Simulation summary

According to r²SCAN, Li2PtGa2 [R-3m] has an ε_2^inter(0.5 eV) of 22, an ε_2^inter(0.75 eV) of 16, an ε_2^inter(1 eV) of 11, an ε_2^inter(1.25 eV) of 17, an ε_2^inter(1.5 eV) of 15 and an ε_2^inter(2 eV) of 14.
According to r²SCAN, BaAu4As3 [P4/mmm] has an ε_2^inter(0.5 eV) of 44, an ε_2^inter(0.75 eV) of 32, an ε_2^inter(1 eV) of 22, an ε_2^inter(1.25 eV) of 19, an ε_2^inter(1.5 eV) of 21 and an ε_2^inter(2 eV) of 19.
At the r²SCAN level, Mg2Ag3In [Cmmm] shows an ε_2^inter(0.5 eV) of 52, an ε_2^inter(0.75 eV) of 22, an ε_2^inter(1 eV) of 18, an ε_2^inter(1.25 eV) of 16, an ε_2^inter(1.5 eV) of 20 and an ε_2^inter(2 eV) of 25.
According to r2SCAN+rVV10, BaZnSb2 [I4/mmm] has an ε_2^inter(0.5 eV) of 16, an ε_2^inter(0.75 eV) of 12, an ε_2^inter(1 eV) of 7.1, an ε_2^inter(1.25 eV) of 3.4, an ε_2^inter(1.5 eV) of 3.3 and an ε_2^inter(2 eV) of 5.0.
According to r²SCAN, AcPtH2 [R-3m] has an ε_2^inter(3 eV) of 1.1 and an ε_2^inter(5 eV) of 4.1.
At the r²SCAN level, Mg2ZrRh4Ga [P4/mmm] shows an ε_2^inter(0.5 eV) of 27, an ε_2^inter(0.75 eV) of 32, an ε_2^inter(1 eV) of 28, an ε_2^inter(1.25 eV) of 26, an ε_2^inter(1.5 eV) of 23 and an ε_2^inter(2 eV) of 20.
According to r²SCAN, Mg3Ga12Sn [P4/mmm] has an ε_2^inter(3 eV) of 6.4 and an ε_2^inter(5 eV) of 1.6.
At the r²SCAN level, Zn2InGa2 [P4/mbm] shows an ε_2^inter(0.5 eV) of 273, an ε_2^inter(0.75 eV) of 108, an ε_2^inter(1 eV) of 53, an ε_2^inter(1.25 eV) of 35, an ε_2^inter(1.5 eV) of 22 and an ε_2^inter(2 eV) of 11.
According to r²SCAN, SrRh6GeSb3 [P-6m2] has an ε_2^inter(0.5 eV) of 31, an ε_2^inter(0.75 eV) of 29, an ε_2^inter(1 eV) of 19, an ε_2^inter(1.25 eV) of 26, an ε_2^inter(1.5 eV) of 26 and an ε_2^inter(2 eV) of 19.
According to r²SCAN, ZrTiRh6 [P63/mmc] has an ε_2^inter(3 eV) of 27 and an ε_2^inter(5 eV) of 9.5.
According to r²SCAN, CaRhAs [I41md] has an ε_2^inter(3 eV) of 6.4 and an ε_2^inter(5 eV) of 5.2.
According to r²SCAN, Mg5Bi [Cmmm] has an ε_2^inter(3 eV) of 8.8 and an ε_2^inter(5 eV) of 2.0.
According to r²SCAN, Ti5Pd4P4 [I4/m] has an ε_2^inter(3 eV) of 14 and an ε_2^inter(5 eV) of 8.3.
According to r²SCAN, LaCoPdAs2 [P4/nmm] has an ε_2^inter(3 eV) of 12 and an ε_2^inter(5 eV) of 9.3.
According to r²SCAN, Ba6Mg5In [Immm] has an ε_2^inter(0.5 eV) of 57, an ε_2^inter(0.75 eV) of 33, an ε_2^inter(1 eV) of 19, an ε_2^inter(1.25 eV) of 12, an ε_2^inter(1.5 eV) of 12 and an ε_2^inter(2 eV) of 14.
At the r2SCAN+rVV10 level, SrIr [P63/mmc] shows an ε_2^inter(0.5 eV) of 16, an ε_2^inter(0.75 eV) of 20, an ε_2^inter(1 eV) of 17, an ε_2^inter(1.25 eV) of 12, an ε_2^inter(1.5 eV) of 9.1 and an ε_2^inter(2 eV) of 15.
At the r²SCAN level, Mg2PtSi [P63/mmc] shows an ε_2^inter(0.5 eV) of 12, an ε_2^inter(0.75 eV) of 12, an ε_2^inter(1 eV) of 5.8, an ε_2^inter(1.25 eV) of 5.1, an ε_2^inter(1.5 eV) of 8.5 and an ε_2^inter(2 eV) of 17.
According to r²SCAN, CaAu4In5 [C2/m] has an ε_2^inter(0.5 eV) of 79, an ε_2^inter(0.75 eV) of 75, an ε_2^inter(1 eV) of 64, an ε_2^inter(1.25 eV) of 44, an ε_2^inter(1.5 eV) of 36 and an ε_2^inter(2 eV) of 22.
According to r²SCAN, Ba2Au7Bi [P-4m2] has an ε_2^inter(0.5 eV) of 46, an ε_2^inter(0.75 eV) of 59, an ε_2^inter(1 eV) of 31, an ε_2^inter(1.25 eV) of 19, an ε_2^inter(1.5 eV) of 19 and an ε_2^inter(2 eV) of 13.
According to r²SCAN, Ni2RhSe4 [P-1] has an ε_2^inter(3 eV) of 11 and an ε_2^inter(5 eV) of 5.6.
According to r²SCAN, Sc3Pt2Au3 [P-62m] has an ε_2^inter(0.5 eV) of 118, an ε_2^inter(0.75 eV) of 45, an ε_2^inter(1 eV) of 34, an ε_2^inter(1.25 eV) of 23, an ε_2^inter(1.5 eV) of 18 and an ε_2^inter(2 eV) of 16.
According to r²SCAN, Sc2InSe [R3m] has an ε_2^inter(0.5 eV) of 63, an ε_2^inter(0.75 eV) of 27, an ε_2^inter(1 eV) of 19, an ε_2^inter(1.25 eV) of 21, an ε_2^inter(1.5 eV) of 21 and an ε_2^inter(2 eV) of 15.
According to r2SCAN+rVV10, Sr2SnGeN [P21/m] has an ε_2^inter(0.5 eV) of 1.4, an ε_2^inter(0.75 eV) of 3.8, an ε_2^inter(1 eV) of 5.9, an ε_2^inter(1.25 eV) of 7.2, an ε_2^inter(1.5 eV) of 5.3 and an ε_2^inter(2 eV) of 11.
According to r2SCAN+rVV10, CaAg2BiSb [P4/nmm] has an ε_2^inter(3 eV) of 17 and an ε_2^inter(5 eV) of 5.6.
At the r²SCAN level, ScZr2Zn [Immm] shows an ε_2^inter(3 eV) of 16 and an ε_2^inter(5 eV) of 5.5.
At the r²SCAN level, SrPdAs2 [Cmcm] shows an ε_2^inter(3 eV) of 6.9 and an ε_2^inter(5 eV) of 7.9.
According to r²SCAN, Cu2Ga2Al [Pmmn] has an ε_2^inter(3 eV) of 17 and an ε_2^inter(5 eV) of 5.7.
According to r2SCAN+rVV10, InSbTe3 [P21/m] has an ε_2^inter(0.5 eV) of 4.7, an ε_2^inter(0.75 eV) of 3.9, an ε_2^inter(1 eV) of 9.4, an ε_2^inter(1.25 eV) of 22, an ε_2^inter(1.5 eV) of 18 and an ε_2^inter(2 eV) of 19.
According to r²SCAN, Pd3Pt2Sb [Cmmm] has an ε_2^inter(0.5 eV) of 80, an ε_2^inter(0.75 eV) of 46, an ε_2^inter(1 eV) of 47, an ε_2^inter(1.25 eV) of 43, an ε_2^inter(1.5 eV) of 36 and an ε_2^inter(2 eV) of 22.
According to r2SCAN+rVV10, CsEuS2 [R-3m] has an ε_2^inter(3 eV) of 0.88 and an ε_2^inter(5 eV) of 3.3.
According to r²SCAN, Ti2V2C3 [C2/m] has an ε_2^inter(3 eV) of 13 and an ε_2^inter(5 eV) of 12.
At the r²SCAN level, BaMg5 [P6/mmm] shows an ε_2^inter(0.5 eV) of 51, an ε_2^inter(0.75 eV) of 34, an ε_2^inter(1 eV) of 32, an ε_2^inter(1.25 eV) of 34, an ε_2^inter(1.5 eV) of 33 and an ε_2^inter(2 eV) of 16.